Calculated properties

formula & symmetry & system & theory & remark & result \\
\hline
polar orthorhombic HfO₂ & Pca2₁ & Al–Sc complex (Al_{Hf}–Sc_{Hf}) & PBE0 & - & complex binding energy (Al_{Hf}⁻¹ + Sc_{Hf}⁻¹ ⇌ (Al_{Hf}-Sc_{Hf})⁻², positive means attraction) -0.08 eV \\
h-BN & P63/mmc & Be on B's site next to Mg on B's site & PBE0 & Be_B–Mg_B(0) has rearranged away from the named sites & complex binding energy (Be_{B}⁻¹ + Mg_{B}⁺¹ ⇌ (Be_{B}-Mg_{B})⁰, positive means attraction) 1.42 eV \\
cubic In₂O₃ & - & vacancy–F complex (V_{In}–Fᵢ) & HSE & v_In–F_i(0) can rearrange into a lower defect; the host may rearrange around v_In–F_i(0); v_In–F_i can rearrange into a lower defect; F_i can rearrange into a lower defect & complex binding energy (V_{In}⁰ + Fᵢ⁰ ⇌ (V_{In}-Fᵢ)⁰, positive means attraction) 1.15 eV \\
A-type La₂O₃ & - & Al–Zr complex (Al_{La}–Zr_{La}) & r²SCAN & - & complex binding energy (Al_{La}⁰ + Zr_{La}⁺¹ ⇌ (Al_{La}-Zr_{La})⁺¹, positive means attraction) 0.30 eV; complex binding energy (Al_{La}⁰ + Zr_{La}⁻¹ ⇌ (Al_{La}-Zr_{La})⁻¹, positive means attraction) 0.51 eV \\
Ge & - & F–F complex (Fᵢ–Fᵢ) & r²SCAN & - & complex binding energy (Fᵢ⁻¹ + Fᵢ⁺¹ ⇌ (Fᵢ-Fᵢ)⁰, positive means attraction) 0.98 eV; complex binding energy (Fᵢ⁻¹ + Fᵢ⁻¹ ⇌ (Fᵢ-Fᵢ)⁻², positive means attraction) -0.15 eV \\
HfZrO4 & Pc & La on Hf's site next to W on Hf's site, an ordered alloy & HSE & some electrons of La_Hf–W_Hf(-4) may be the host's own; some electrons of W_Hf(-3) may be the host's own & complex binding energy (La_{Hf}⁻¹ + W_{Hf}⁻³ ⇌ (La_{Hf}-W_{Hf})⁻⁴, positive means attraction) -0.01 eV \\
β-Ga2O3 & C2/m & In on Ga's site next to interstitial Li & PBE0 & - & complex binding energy (In_{Ga}⁰ + Liᵢ⁺¹ ⇌ (In_{Ga}-Liᵢ)⁺¹, positive means attraction) 0.10 eV \\
CdTe & - & H–H complex (Hᵢ–Hᵢ) & HSE & - & complex binding energy (EF at the VBM, positive means attraction) -0.02 eV; complex binding energy (EF at midgap, positive means attraction) 1.50 eV; complex binding energy (EF at the CBM, positive means attraction) 2.32 eV; complex binding energy (neutral pair from neutral constituents, positive means attraction) 3.01 eV \\